PBEsol gives a single germanium atom on the (0001) face of zirconium a nearest-neighbour distance to Zr at the preferred adsorption site of 2.63 Å, an adatom height at the lowest-energy site, relative to the outermost atom of the clean surface of 1.61 Å and an absolute Hirshfeld spin moment of the adatom at its most stable site of 0.00 Bohr magnetons.